Simulation summary

Crystal & Case & Theory & Remark & Result \\
\hline
pristine Ru(0001) & reaction HfCp(NMe2)3 → Hf(C5H5)(NMe2)2* + NMe2* (HfCp(NMe2)3 = (cyclopentadienyl)tris(dimethylamido)hafnium) at a full inhibitor layer of thiophene (bound by thiophene → C4H4S*; 2.5 per nm²), less one molecule per cell,, 1.57 nm² cell, gas at 10 Pa & transition-state theory on optB88-vdW//r²SCAN+rVV10 & not checked against measurements; no saddle was found; the product can fall back, so it assumes a further step that takes 1 s; the products lie above the transition state; with estimated vibrations & log10 of the site-normalised net rate (s⁻¹) at 150 °C, parallel reactions not considered -17.4; log10 of the site-normalised net rate (s⁻¹) at 250 °C, parallel reactions not considered -18.0; log10 of the site-normalised net rate (s⁻¹) at 350 °C, parallel reactions not considered -18.4 \\
amorphous InGaZnO4 (a-InGaZnO4) & Ga atom (with a share of the trapped electrons; neighbours O at 1.84, 1.87 and 1.88 Å; nearest metal In at 2.63 Å; 5.1 Å from the defect) at interstitial H (charge -1; as a hydroxyl; nearest metals Zn at 2.3 Å, Ga at 2.3 Å, In at 2.6 Å, Ga at 2.7 Å and Ga at 3.2 Å) & r2SCAN & such values missed their lab check; a learned potential made the glass; it may ionize in a larger cell; metals trap two of the electrons, and in HSE06 such forms are almost never as stable as charge +1; includes a lasting rearrangement of the glass; the sign means little, as η is near 1 & ⁷¹Ga quadrupole coupling constant (C_Q) 7.0 MHz; electric-field-gradient (EFG) asymmetry η 0.98 \\
F2 adsorbed on hydroxylated monoclinic HfO2(-111), with 2.3 terminal OH and 2.3 bridging OH per nm² & coverage 0.76 per nm², intact & r²SCAN+rVV10 & at best metastable, as a reacted form is lower in r2SCAN+rVV10 & net Bader charge of the adsorbate -0.14 e; adsorption-induced vacuum level shift 0.15 eV \\
bare rutile-phase SnO2 (110) substrate & surface Sn atom (bonded to 5 O, and to Cl of the adsorbate; 1.3 Å below the adsorbate-free surface's top heavy atom; one of 2 alike) beside the adsorbed product of the step MoO2Cl2 → MoO2Cl* + Cl*, coverage 0.78 per nm² & r²SCAN ΔSCF on r²SCAN+rVV10 geometries & its lab check passed, but had no case like this; the product may have lower forms & tin 3d5/2 core-electron binding energy shift (ΔCEBE) from the same level in the substrate 0.21 eV; Sn 3d5/2 initial-state shift vs. the substrate line 0.13 eV; Sn 3d5/2 XPS shift due to final-state effects, measured from the substrate's own peak 0.08 eV \\
otherwise adsorbate-free In0.5Ga0.5As(110) surface & reaction CH3* + H* → CH4(g) (recombinative desorption) at two bonded surface atoms (Ga-CH3 and As-H), 1.46 nm² cell & RPBE//r²SCAN+rVV10 & not checked against measurements; one random arrangement of the alloy & net reaction energy to the desorbed, separated products -0.74 eV; reaction energy to the adsorbed products, before desorption -0.62 eV; desorption energy E_des (gaseous product) -0.12 eV \\
amorphous mixed oxide of indium, gallium and zinc in the atomic proportions 1:3:2 & O atom (bonded to 2 Ga and 1 Zn; 2.64 Å from the defect) at an O vacancy holding one H (charge -1; as H on metal; the missing O was bonded to 3 Ga; nearest metals Ga at 1.4 Å, In at 2.1 Å, Zn at 2.4 Å, Ga at 3.3 Å and Ga at 3.4 Å) & HSE06 on r²SCAN geometries & such values missed their lab check; a learned potential made the glass; metals trap two of the electrons, and in HSE06 such forms are almost never as stable as charge +1 & electric quadrupole coupling constant C_Q of the O-17 nucleus 4.98 MHz \\
near-interface oxygen vacancy in a-HfO2/a-InGaZn4O7 & 1.8 Å into the amorphous InGaZn4O7 from interface 1, total charge 0, reaction: the O vacancy + H2 → 2 H on its cations & RPBE & one path at one site in one model; more than one step, with one saddle converged; not checked against measurements & reverse activation energy 0.73 eV \\
aqueous Si–N cleavage of the Si(OH)3-NHSi(OH)3 cluster model of SiN_x with water as the reactant and H3PO4 as the promoter & 3 further explicit waters, etchant at 1 mol/L, associative path & ωB97M-V/C-PCM//B3LYP-D4 & this method missed its lab check; a structure keeps a stray imaginary mode & ΔG(separated reactants → TS2) for Si–N bond cleavage with transfer of hydrogen at 25 °C 41.2 kJ/mol \\
cubic In2O3 & point defect Cu_In, charge -1, spin 1/2, on the In site with 6 O at a mean 2.19 Å, about C2 symmetry, nucleus: In with 6 O at 2.11 to 2.22 Å, 3.4 Å from the atom with the most spin, mean of 2 alike & PBEsol on HSE06 geometries & the isotropic part lacks core polarization & isotropic part of the ¹¹⁵In hyperfine interaction -50.1 MHz; anisotropic ¹¹⁵In hyperfine interaction constant b (A∥ = a + 2b) 0.28 MHz \\
[NbOCl(OH)4]²⁻ dissolved in water & distorted octahedral, singlet & B3LYP-D4/C-PCM with no outer waters & - & Nb–Cl bond distance 2.948 Å; d(Nb–O_oxo) 1.754 Å; shortest Nb–O(hydroxide) distance 1.999 Å; longest Nb–OH bond length 2.048 Å \\
EtOH adsorbed on hydroxylated wurtzite ZnO(0001), with 5.6 bridging OH per nm² & coverage 0.92 per nm², intact & r²SCAN+rVV10 & the slab has an unscreened polarization field; at best metastable, as a reacted form is lower in r2SCAN+rVV10; a bond of the surface opens & d_min(O_ads-Zn_surf) 2.04 Å; shortest H-bond length, O-H···O, measured from the adsorbate's H to the acceptor O 1.33 Å; largest-magnitude change in O-H bond length on adsorption (signed) 0.146 Å \\
aqueous cleavage of the Si-Si bond of SiH3-SiH3 (a cluster model of silicon) by F⁻ & 3 further explicit waters, etchant at 1 mol/L, associative path & r²SCAN-D4/SMD//B3LYP-D4 & this method missed its lab check & Gibbs free energy of the reactant complex relative to the separated reactants at 25 °C 29.3 kJ/mol; G_rel of the 1st TS (forming Si–F bond, 25 °C, zero at separated reactants) 58.1 kJ/mol; relative free energy ΔG of the adduct IM1 at 25 °C (separated reactants taken as zero) 56.8 kJ/mol; Gibbs energy of the 2nd intermediate with respect to the infinitely separated reactants at 25 °C (bond ruptured, new group attached to the centre) 93.9 kJ/mol; G(Int3) − G(separated reactants) at 25 °C (Int3: bond cleaved, new group on the centre) 80.1 kJ/mol; Gibbs free energy of the fourth transition state (H transfer) relative to the separated reactants at 25 °C 82.5 kJ/mol \\
bare Si(100), with buckled dimers (p(2×2)) & surface Si atom (bonded to 3 Si, and to O of the adsorbate; 0.3 Å below the adsorbate-free surface's top heavy atom) beside reacted SOCl2 (split into OS (on Si) and 2 × Cl (on Si)), coverage 0.85 per nm² & r²SCAN+rVV10 & other products may be lower & smallest bonded Si–Si distance 2.32 Å; upper end of the Si–Si bond-length range 2.42 Å; Si(surface)-O(adsorbate) bond distance 1.68 Å \\
gas-phase dissociative electron attachment e⁻ + GeCl3(StBu) → GeCl2(StBu) + Cl⁻ & - & PBE0-D3(BJ)//ωB97X-D3(BJ) & not checked against measurements & thermodynamic threshold (T = 0 K) 0.19 eV \\
β-Si3N4(0001) with 6.0 Cl and 6.0 NH per nm² & etch step (*N)2(*NH)SiCl + HF(g) + NH3(g) → (*N)2(*NH)SiF + HCl(g) + NH3(g) (HF replacing Cl, with NH3 as the proton's relay), 1.50 nm² cell & r²SCAN+rVV10 & - & d(Si–F) of the new bond in the product 1.60 Å \\
F-43m InAs host with germanium incorporated at 3.12% of the arsenic lattice positions (5.6×10²⁰ cm⁻³) & periodic array of neutral dopants, at the undoped r2SCAN+rVV10 lattice, no spin-orbit coupling & TASK on r²SCAN geometries & not checked against measurements & Fermi level penetration into the valence band (rigid bands of the pure host, same hole density) 0.188 eV; rigid-band density of states at the Fermi level of the undoped host at the same hole concentration 4.5e+21 per eV per cm³ \\
Si–Ge bond cleavage in SiH2(GeH3)-GeH3 (SiGe cluster model) by HF with HCl in aqueous solution & 3 further explicit waters, etchant at 1 mol/L, its parts already together, direct path with no adduct & ωB97M-V/C-PCM//B3LYP-D4 & this method missed its lab check; the change with temperature is unreliable; ωB97M-V's barriers for Ge and SiGe are far above those from measured etch rates & log10(k_Eyring/s⁻¹) per bond at 80 °C with 1 mol/L pre-associated etchant -8.9 \\
the reaction (CH3)3CN* → CH3C(CH2)(CH3)N* + H* on Si-terminated tetragonal WSi2(112) & - & optB88-vdW//rev-vdW-DF2 & the same calculation in rev-vdW-DF2 missed its lab check & reaction barrier measured from the adsorbed reactant 1.67 eV \\
pristine Rh(111) surface & reaction Et* + H* → C2H6 (ligand's removal by adsorbed hydrogen; following C2H6 → Et* + H*), 0.99 nm² cell & r²SCAN+rVV10 & r2SCAN+rVV10's magnetism here may be an artefact & ZPE contribution to the activation energy 0.02 eV; zero-point correction to ΔE_rxn, to the separated products 0.18 eV \\
bare Ir(111) surface & C atom (in C2H5Zn; bonded to 2 H, C and Zn) of reacted ZnEt2 (split into C2H5Zn (on Ir) and C2H5 (on Ir)), coverage 0.98 per nm² & r²SCAN+rVV10 & other products may be lower & carbon–hydrogen bond length 1.09 Å; C–C bond length 1.53 Å; carbon–zinc bond length 1.95 Å; height along the surface normal, measured from the adsorbate-free slab's topmost heavy atom 3.9 Å \\
(-111) crystal plane of beta-phase ZrF4, as a surface & reaction Zr(acac)2* + F* + Hacac(g) → Zr(acac)3* + HF(g) at a top Zr atom (originally bonded to 6 F), 1.80 nm² cell & r²SCAN+rVV10 & not checked against measurements & reaction energy of the ligand's uptake 0.08 eV \\
HCO adsorbed on Mo(110) precovered with 6.2 O per nm² & 1.12 nm² cell & rev-vdW-DF2 & - & net Bader charge of the adsorbate -1.00 e; ΔΦ_ads 0.04 eV; highest adsorbate normal-mode frequency (harmonic approximation) 2944 cm-1 \\
wurtzite-type AlN with lutetium substituted on 16.7% of the cation sites & (0001) film at -3% biaxial strain, one quasi-random Al40Lu8N48 cell & r2SCAN & the same calculation in r2SCAN+rVV10 missed its lab check & ε∞ (E ⊥ c) 4.60; optical dielectric constant along the c-axis 4.80 \\
H-terminated Si(001)-(2×1) under +3.0% biaxial strain & reaction Ge (second layer) + Si (top layer) → Ge (top layer) + Si (second layer) (direct exchange between the top two layers; the two bonded atoms swap places directly, with no adatom or vacancy to help), 2.51 nm² cell & RPBE//r²SCAN+rVV10 & not checked against measurements & reaction energy 0.11 eV \\